Simulation summary

Crystal; Space group; Case; Method; Remark; Formation energy per atom [eV/atom]; measured
Mg3ZnSi4N8; P1; -; PBE; -; -1.1; -
hexagonal MnFeP; -; -; r²SCAN; -; -0.5; -
SnSi3CGe3; Cm; -; PBE; doubtful: it includes the strain energy of another functional's geometry; 0.2; -
ZrSnS2Se2; Pm; -; LDA; doubtful: it includes the strain energy of another functional's geometry; -0.9; -
3R-molybdenum ditelluride; -; two-dimensional (2D) nanosheet, 1 monolayer; LDA; -; -0.3; -
Ba4HfZrPb2O12; I4/mmm; -; PBEsol; -; -2.6; -
AlB3N3P; Cm; -; vdW-DF-C09; doubtful: it includes the strain energy of another functional's geometry; -0.9; -
AlIn3Sb2Bi2; Fmm2; -; MACE-MPA-0 (machine-learned potential); doubtful: it includes the strain energy of another functional's geometry; 0.1; -
NaAuCu2Hg2I8; F222; -; r²SCAN+D3(BJ); doubtful: it includes the strain energy of another functional's geometry; -0.6; -
MoSeTe; P63mc; two-dimensional (2D) nanosheet, 1 monolayer; rVV10; -; -0.3; -
zinc-blende ZnO; -; -; PBE; -; -1.4; ZnO (P63mc): formation enthalpy = -348.28 kJ/mol (298.15 K)
CrFeNi4S8; F-43m; -; AM05; doubtful: it includes the strain energy of another functional's geometry; -0.4; -
WPBr; R3m; -; PET-OMAD-S+D3(BJ) (machine-learned potential); -; -0.2; -
Hf3CN2; P-3m1; -; PBEsol; doubtful: it includes the strain energy of another functional's geometry; -1.8; -
PtPdS4; P2/m; two-dimensional (2D) nanosheet, 1 monolayer; PBE+D3(BJ); -; -0.2; -
ScB2N3; C2/m; -; r²SCAN; doubtful: it includes the strain energy of another functional's geometry; -1.3; -
YGaO3; I4/mcm; -; MACE-MPA-0 (machine-learned potential); -; -2.7; -
Bi4SeS5; Pm; -; r²SCAN+D4; -; -0.5; -
KMgBi; P4/nmm; -; r²SCAN+rVV10; doubtful: it includes the strain energy of another functional's geometry; -0.6; -
Sn3SiO8; C2; -; r²SCAN; -; -2.0; -
Al2InB3As6; Cm; -; WC; doubtful: it includes the strain energy of another functional's geometry; 0.1; -
Cd5S4Se; R3m; -; PW91; doubtful: it includes the strain energy of another functional's geometry; -0.7; -
ReWS4; Pm; sheet, 1 layer; PBE+D3(BJ); -; -0.6; -
GaAlNP; Cm; -; PET-OMAD-S (machine-learned potential); -; -0.6; -
InGaSe2; P-3m1; -; PBE+D3(BJ); -; -0.5; -
Cd2ZrTiO6; R3; -; PBEsol; -; -2.4; -
Al4N3F3; C2; -; r²SCAN; doubtful: it includes the strain energy of another functional's geometry; -2.2; -
TiCo6Si3Ge3; P3m1; -; LDA; doubtful: it includes the strain energy of another functional's geometry; -0.5; -
CrB4; Pnnm; -; PBE; -; -0.3; -
D019 Mg3Cd; -; -; MACE-MPA-0 (machine-learned potential); -; -0.1; formation enthalpy = -22.6 kJ/mol for Mg3Cd (298 K)
BaPb3; R-3m; -; PBE; -; -0.4; formation enthalpy = -176 kJ/mol
Co2CuAg; P-6m2; -; AM05; doubtful: it includes the strain energy of another functional's geometry; 0.4; -